Q: What does HSE06 give for B2 PdCu [Pm-3m] (r2SCAN structure)?
A: The ρλ at constant λ is 12.4 ×10⁻¹⁶ Ω m².

Q: What does HSE06-D3(BJ)//r2SCAN+rVV10 give for the reaction PH3 → PH2* + H* (with the H going to the surface's O, opening one of the surface's Si-O bonds) on amorphous SiO2 surface bearing 4.1 OH groups per nm² (1.45 nm² of surface per supercell) (remark: r2SCAN+rVV10 missed its lab check on barriers; one patch of a glass that a learned potential made; the slab has a lower form)?
A: The energy barrier with respect to the adsorbed state is 2.40 eV and the apparent activation energy relative to the separated reactants is 1.85 eV.

Q: What does ωB97M-V/SMD//B3LYP-D4 give for acid hydrolysis of the Ge–O bond in the GeO2 cluster model GeCl(OH)2-OGeH3 by aqueous H3O⁺ (3 additional explicit water molecules, 1 M etchant, associative mechanism) (remark: this method missed its lab check)?
A: The relative electronic energy of the product complex (separated reactants set to zero) is -35.7 kJ/mol.

Q: What does r2SCAN+rVV10//rev-vdW-DF2 give for the surface reaction CH3CHO* → CH3CO* + H* on the Ni-terminated δ-Ni2Si(100) surface (axes b < a < c) (remark: not checked against measurements)?
A: The ΔrE for separately adsorbed species is -0.34 eV.

Q: What does RPBE on r2SCAN geometries give for Ag migration by the vacancy mechanism in HfN [Fm-3m] (on N's site, paired with a vacancy of N) (remark: the same calculation in r2SCAN missed its lab check)?
A: The activation energy of diffusion at a fixed vacancy concentration is 2.83 eV.

Q: What does BEEF-vdW on rescaled rev-vdW-DF2 geometries give for Mg_Nb in NbSi2(10-12) (Si-terminated, site depth 4.1 Å) (remark: the same calculation in rev-vdW-DF2 missed its lab check on pure metals)?
A: The formation energy of substitutional Mg on the Nb site (referenced to the elemental solids) is 2.97 eV.

Q: What does PBEsol + dilute-defect thermodynamics with r2SCAN vibrations give for the Zr vacancy (VZr) in AlZr3 [Pm-3m, cubic] (remark: the same calculation in r2SCAN missed its lab check on diffusion in compounds)?
A: The log₁₀ of the thermal-equilibrium defect concentration per lattice site at 400 °C at exact stoichiometry is -15.4, the log10 ceq (per lattice site) at 400 °C, Al-rich by 0.2 at.% is -14.7 and the log10 ceq (per lattice site) at 400 °C, Zr-rich by 0.2 at.% is -16.2.

Task: estimate the r2SCAN+rVV10 result for Ta(NMe2)5 adsorbed on bare rutile SnO2(110) (molecularly adsorbed at 0.78 per nm²) (remark: partly dissociated, with a bond stretched by over 18%; the gap nearly closes, so it's sensitive to the cell and method).
Answer: minimum N-Sn distance between adsorbate N and surface Sn 2.29 Å, minimum Ta-O distance between adsorbate Ta and surface O 2.12 Å, largest change in Ta-N bond length on adsorption 0.472 Å, largest change in C-N bond length on adsorption 0.037 Å and largest change in C-H bond length on adsorption -0.016 Å

Q: What does transition-state theory on rev-vdW-DF2//r2SCAN+rVV10 give for tricarbonyl(trimethylenemethane)ruthenium adsorbed on a full inhibitor layer of benzotriazole (bound by benzotriazole + NH2* → C6H4N3* + NH3; 3.4 per nm²), less one molecule per cell, on amorphous Si3N4 with 4.3 NH2 and 4.3 NH per nm² (1.16 nm² cell) (remark: not checked against measurements; one patch of a glass that a learned potential made; the slab has a lower form; with estimated vibrations)?
A: The Arrhenius activation energy for molecular desorption (250 °C) is 0.50 eV, the log10 of the rate coefficient for molecular desorption in s⁻¹ at 150 °C is 11.6 and the log10 of the rate coefficient for molecular desorption in s⁻¹ at 250 °C is 12.8.

Q: What does rev-vdW-DF2 give for CO/RuAl(100) (Al-terminated)?
A: The ΔZPVE on adsorption is 0.05 eV, the net charge of the adsorbed species by Bader analysis is -0.51 e, the ΔΦ upon adsorption (1 adsorbate per 1.07 nm²) is 0.24 eV and the highest-frequency harmonic mode of the adsorbate is 1943 cm⁻¹.

Q: What does r2SCAN give for oxygen-vacancy–hydrogen complex near the amorphous SiO2/amorphous InGaZnO4 interface (model no. 2) (0.4 Å into the a-SiO2 from interface 1) (remark: one site in one model; includes a wider rearrangement of the stack; not checked against measurements)?
A: The hydrogen binding energy (positive when bound, relative to the free atom) for a charge-conserving reaction at q = +1 is 3.92 eV, the hydrogen binding energy (positive when bound, relative to the free atom) for a charge-conserving reaction at q = 0 is 1.03 eV and the binding energy of H relative to a free H atom (positive if bound), Fermi level at the CBM of amorphous InGaZnO4 is 3.04 eV.

Q: What does r2SCAN give for an O atom (bonded to 2 In and 1 Ga; 3.19 Å from the defect) at an O vacancy (charge +2; the missing O was bonded to 1 In, 1 Ga and 2 Zn; nearest metals Zn at 2.4 Å, In at 2.5 Å, Zn at 2.7 Å, Zn at 2.9 Å and Ga at 3.0 Å) in amorphous 1:1:2 indium-gallium-zinc oxide (remark: not checked against measurements; a learned potential made the glass; includes a lasting rearrangement of the glass; without the cell's charged background, about 0.2 eV higher per unit of positive charge; with the core hole its sign may differ)?
A: The initial-state ΔBE(O 1s) vs. the O mean in the defect-free film is -0.83 eV and the O 1s BE shift (initial state only, same atom, defective minus pristine) is 0.24 eV.

Q: What does r2SCAN+rVV10 give for tetraisopropoxohafnium adsorbed on bare Cu(111) (1.48 nm² cell)?
A: The supercell dipole moment change due to adsorption, positive when the positive end points to the vacuum is 1.06 e Å, the ΔWF upon adsorption is -1.30 eV, the ZPE correction to the adsorption energy is -0.04 eV and the harmonic adsorption entropy at 250 °C and 1 bar is -228 J/(mol K).

Q: What does transition-state theory on HSE06-D3(BJ)//r2SCAN+rVV10 give for the reaction OH* + BuPO3H2 → O2P(OH)Bu* + H2O (BuPO3H2 = butylphosphonic acid) on amorphous Ta2O5 surface bearing 4.7 OH groups per nm² (at a gas pressure of 10 Pa, in a 1.27 nm² simulation cell) (remark: r2SCAN+rVV10 missed its lab check on sticking probabilities; a higher saddle may lie on the way; a lower path may exist; one patch of a glass that a learned potential made; the slab has a lower form; with estimated vibrations)?
A: The log10 of the net rate per site in s⁻¹ at 150 °C, ignoring competing reactions is 2.6, the log10 of the net rate per site in s⁻¹ at 250 °C, ignoring competing reactions is 4.3, the log10 of the net rate per site in s⁻¹ at 350 °C, ignoring competing reactions is 4.3 and the log10 of the net rate per site in s⁻¹ at 450 °C, ignoring competing reactions is 4.2.

Task: estimate the r2SCAN+rVV10 result for a slab model of the tetragonal HfO2 (112) surface (P42/nmc, free-standing, 8 cation layers) (3 adsorbed NH3 per face per 36 Å² surface unit cell, indices based on a 3.6 × 3.6 × 5.2 Å unit cell) (remark: not checked against measurements; the film left that phase as it relaxed, and what it became depends on the search).
Answer: excess normal force per unit width per face along the 5.04 Å cell edge (positive in tension) -2.43 N/m, excess stress per surface transverse to the 5.04 Å cell edge (positive values tensile) -0.43 N/m and absolute excess shear stress per surface along the 5.04 Å lattice vector 0.02 N/m

Q: What does RPBE//rev-vdW-DF2 give for the reaction MoCl5* → MoCl4* + Cl* on Mo(321) (remark: the saddle has no imaginary mode on a rigid slab; it probably has a faster way to split; the saddle is mainly another motion than the bond's breaking; further bonds break past the saddle)?
A: The Ea from the adsorbed reactant is 0.00 eV and the transition-state energy referenced to the vapor-phase reactant is -4.84 eV.